DFT results

formula & case & theory & remark & result \\
\hline
SiH(NMe2)3 adsorbed on amorphous SiO2 with 4.1 OH per nm² & undissociated, 0.69 molecules/nm² & r2SCAN+rVV10 & one small patch, and a learned potential made the glass; the surface is metastable, as it has a lower form & shortest hydrogen bond (O-H···N, from the surface's H to the acceptor) 1.69 Å; largest change in Si-N bond length on adsorption 0.033 Å; largest change in C-N bond length on adsorption 0.020 Å; largest change in Si-H bond length on adsorption -0.010 Å \\
EtNH2 adsorbed on TiN(111), with a full layer of NH in the places of the next N & undissociated, 1.08 molecules/nm² & r2SCAN+rVV10 & an idealized termination & shortest hydrogen bond (N-H···N, from the surface's H to the acceptor) 2.33 Å \\
EtSH adsorbed on hydroxylated α-Al2O3(0001), with 15.3 bridging OH per nm² & undissociated, 0.73 molecules/nm² & r2SCAN+rVV10 & - & shortest hydrogen bond (S-H···O, from the adsorbate's H to the acceptor) 2.16 Å \\
HfCp2Cl2 adsorbed on β-Si3N4(0001) with 6.0 NH2 and 6.0 NH per nm² & undissociated, 0.67 molecules/nm² & r2SCAN+rVV10 & - & shortest hydrogen bond (N-H···Cl, from the surface's H to the acceptor) 2.45 Å; largest change in Hf-Cl bond length on adsorption 0.035 Å; largest change in Hf-C bond length on adsorption -0.029 Å; largest change in C-C bond length on adsorption 0.015 Å \\
H$_{2}$S on a Si(100)-(2×1) slab whose dimers each hold one NH$_{2}$ and one H, with all NH$_{2}$ on the same side of the row & undissociated, 0.85 molecules/nm² & r2SCAN+rVV10 & - & shortest hydrogen bond (S-H···N, from the adsorbate's H to the acceptor) 2.03 Å; largest change in S-H bond length on adsorption 0.028 Å \\
HBr adsorbed on 4H-SiC(0001), with one OH on each top Si atom & coverage 1.02 per nm², intact & r2SCAN+rVV10 & an idealized termination & shortest hydrogen bond (Br-H···O, from the adsorbate's H to the acceptor) 1.77 Å; largest change in Br-H bond length on adsorption 0.034 Å \\
NH$_{3}$ on amorphous Si$_{2}$N$_{2}$O with 1.7 NH$_{2}$/nm², 3.4 OH/nm² and 3.4 NH/nm² & undissociated, 0.85 molecules/nm² & r2SCAN+rVV10 & one small patch, and a learned potential made the glass; the surface is metastable, as it has a lower form & shortest hydrogen bond (O-H···N, from the surface's H to the acceptor) 1.52 Å; largest change in N-H bond length on adsorption 0.006 Å \\
H2S adsorbed on GaN(0001), with NH2 on three in four of the top Ga atoms and NH3 on the rest & coverage 0.95 per nm², intact & r2SCAN+rVV10 & the slab has an unscreened polarization field & shortest hydrogen bond (S-H···N, from the adsorbate's H to the acceptor) 2.27 Å; largest change in S-H bond length on adsorption 0.014 Å \\